First-principles data

| Crystal | Symmetry | Case | Theory | Result |
|---|---|---|---|---|
| AgBaO<sub>6</sub>Se<sub>2</sub> | C2/c | - | r²SCAN shifted to the HSE06 gap | n (λ = 589 nm, E at 19° to a) 1.75; n(589 nm) at 19° from c 2.03; index of refraction along b at a wavelength of 589 nm 2.98 |
| CrO<sub>6</sub>Sr<sub>2</sub>V | Fm-3m | - | r²SCAN+U | elastic constant C<sub>11</sub> 326 GPa; elastic constant C<sub>12</sub> 115 GPa; elastic constant C<sub>44</sub> 122 GPa |
| A-site-ordered perovskite Cu<sub>3</sub>O<sub>12</sub>SrTi<sub>4</sub> | - | - | DFT-r2SCAN | atomic volume 10.2 Å3/atom |
| C<sub>4</sub>H<sub>14</sub>N<sub>12</sub>O<sub>2</sub> | P2<sub>1</sub>/c | - | r²SCAN+rVV10 | average Bader charge of C 1.34 e; average Bader charge of H 0.50 e; average Bader charge of O -1.27 e; average Bader charge of N -0.82 e |
| IrMg<sub>3</sub>Ru<sub>2</sub>Sn<sub>3</sub> | P-62m | 193Ir nuclear gamma resonance (NGR) spectrum | DFT-r2SCAN | chemical isomer shift of Ir relative to iridium metal 0.22 mm/s |
| CdPRb | P-6m2 | - | r²SCAN+rVV10 | m<sub>e</sub>* (DOS) 0.10 m0; effective density of states in the conduction band at 300 K 8.5e+17 per cm³; E<sub>CB2</sub> − E<sub>CB1</sub> 1.81 eV; hole effective mass 0.43 m0; m<sub>dh</sub>* 1.3 m0; N<sub>V</sub> (300 K) 3.5e+19 per cm³ |
| BrCl<sub>5</sub>Ru | C2/c | - | r²SCAN+rVV10 | m<sub>h</sub>* along c 1.4 m0; hole effective mass along b 3.4 m0; hole effective mass along a* 32 m0 |
| Sr3Au4Bi2 | C2/m | - | r²SCAN+rVV10 | atomic volume 27.7 Å3/atom |
| hexagonal ErSi<sub>2</sub> | - | - | DFT-r2SCAN | interband contribution to ε<sub>2</sub> at 3 eV 11; interband contribution to ε<sub>2</sub> at 5 eV 10 |
| CsI<sub>6</sub>In<sub>2</sub>Y | R3 | - | r²SCAN+rVV10 | Cs 5p orbital occupancy per atom 6.0; occupied Cs 5p band center relative to the valence band maximum -8.65 eV; Y 4d orbital occupancy per atom 1.8; In 5s orbital occupancy per atom 1.9; occupied In 5s band center relative to the valence band maximum -3.08 eV; In 5p orbital occupancy per atom 1.0 |
| Cr<sub>2</sub>O<sub>8</sub>SnTe | Cmmm | - | DFT-HSE06 | calculated bandgap 2.75 eV |
| La12Ga5Sn | Immm | - | DFT-r2SCAN | V<sub>zz</sub>(Sn) 9.25 ×10²¹ V/m²; quadrupole asymmetry parameter for tin 0.19 |